tetragonal tin lead oxide (Sn2PbO4) in #135 was studied in PBE (remark: doubtful), where its hole effective mass (harmonic mean over directions) equals 0.898 m_0.